At the DFT (r2SCAN) level, Al$_{2}$ScSi (I4/mmm) shows a volume of 16.6 Å³/atom.

According to DFT (r2SCAN), Li10Sc3TeBr17 (I-4c2) has an electronic permittivity of 3.65, a lowest optical vibration of 33 cm⁻¹, a highest vibration at Γ, with the longitudinal shift of 345 cm⁻¹, a largest principal Born charge of Sc of 6.27 e and a largest principal refractive index of 1.99.

At the r2SCAN+rVV10 level, YHI (R$\bar{3}$m) shows a density of 5.15 g/cm³, an energy above competing phases of -40 meV/atom and a states at Fermi level of 0.11 per eV per atom.

According to r2SCAN+rVV10 with independent particles and r2SCAN+rVV10's gap, at long wavelengths, Ni$_{2}$CsTe$_{3}$ (P$\bar{3}$m1) has a long-wave birefringence by independent particles of 1.860 and a long-wave refractive index by independent particles of 4.19.

According to r2SCAN, for the best-conducting or the mean polarisation, Bi$_{2}$Pd$_{2}$Li$_{3}$ (R3m) has an energy of the lowest plasmon for the best-conducting or the mean polarisation of 2.47 eV.

According to hybrid DFT (HSE06), ThPoO$_{4}$ (P4/mmm) has a computed band gap of 1.97 eV.

According to r2SCAN+rVV10, HgBaS$_{2}$ (Pmc2$_{1}$) has a density of 6.01 g/cm³, an energy above competing phases of -24 meV/atom and a cohesive energy of 3.68 eV/atom. Measurements on it find a density of 5.92 g/cm³ (measured density).

According to DFT (LDA), Pd$_{2}$Te$_{4}$Se$_{3}$ (P31m) has a volume of 22.9 Å³/atom.

At the derived from perturbation theory for the dielectric response (r2SCAN) level, V$_{2}$O$_{5}$ (C2/c) shows a largest principal refractive index of 3.10 and a largest principal Born charge of V of 8.49 e.

At the r2SCAN+rVV10 level, LiHS (Ama2) shows a density of 1.44 g/cm³, an energy above competing phases of -27 meV/atom and a cohesive energy of 3.21 eV/atom. Measurements on LiHS (P42/mmc) find a density of 1.38 g/cm³.

According to DFT (r2SCAN), MgCdF4 (Cmc21) has a static dielectric constant of 11.6.

According to DFT (r2SCAN), LiMgPdAl (P4/nmm) has a plasma energy in r2SCAN of 6.73 eV, a resistivity at 300 K of a square wire 8 nm wide in r2SCAN of 16.7 μΩ cm, a phonon-limited resistivity at 77 K by Ziman's formula in r2SCAN of 0.99 μΩ cm, a rise of the phonon-limited resistivity with temperature at 300 K in r2SCAN of 0.38 % per K, a Drude lifetime of the electrons at 300 K in r2SCAN of 15.1 fs and a ratio of the highest to the lowest resistivity by direction in r2SCAN of 1.47.